| Crystal | Theory | net change in energy since the start [eV] |
|---|---|---|
| HfO2: monoclinic HfO2 with 1 O and 4 H added, in charge state +2, structure b5cf66 | PBEsol | -0.16 |
| Si: silicon with 1 F, 1 Sb and 1 Si added, structure 2b91be | PBEsol | -0.81 |
| GaN: GaN with 1 C and 1 O added, and 1 N removed, in charge state +2, structure 530d2c | PBEsol | -3.36 |
| InSe: monolayer InSe with 1 F and 2 O added, structure 0d6a11 | PBEsol | -4.37 |
| defective WSe₂ monolayer with 1 extra Au, 1 extra F, 2 extra W and 3 missing Se (model 686846) | PBEsol | -5.28 |
| CdTe: CdTe with 1 In and 1 P added, and 1 Cd and 2 Te removed, in charge state −2, structure ec6b93 | PBEsol | 0.61 |
| InP: InP with 3 P removed, in charge state +1, structure dfd829 | PBEsol | -0.24 |
| SiO2: α-quartz with 1 F, 1 N and 3 H added, in charge state −1, structure 7db848 | PBEsol | 0.06 |
| (0001) surface of Ru after adding 1 C and 1 O (structure ID 86248f) | PBEsol | -1.20 |
| SiC: 4H-SiC with 3 Cl and 1 Si added, in charge state +2, structure d8e025 | PBEsol | 0.82 |
| configuration 34780b of the In₂O₃ defect in the −1 charge state, with 3 In removed and 2 Ga, 1 O and 1 Si inserted | PBEsol | 0.07 |
| Al2O3: α-Al2O3 with 1 N added and 3 O removed, in charge state +1, structure 61c7df | PBEsol | -0.24 |
| Cu: the Cu(100) surface with 2 Cu and 1 Si added, structure d4566f | PBEsol | -0.43 |
| C: diamond with 4 H added, in charge state −1, structure cc029a | PBEsol | -5.89 |
| ZrO2: monoclinic ZrO2 with 1 Nb added, and 2 O and 1 Zr removed, in charge state +2, structure af058a | PBEsol | -0.42 |
| ML MoS₂ structure no. 202725 (atoms added: 2 O and 1 H, atoms removed: 1 Mo) | r²SCAN | -4.50 |
| Ge: germanium with 2 C added and 3 Ge removed, structure 9fa0d1 | PBEsol | -0.18 |
| TiN: the TiN(001) surface with 1 O, 1 Si, 2 Ti and 2 H added, and 1 N removed, structure 3f0317 | PBEsol | -2.57 |
| AlN: AlN with 3 H added, in charge state +1, structure 331a74 | PBEsol | 0.00 |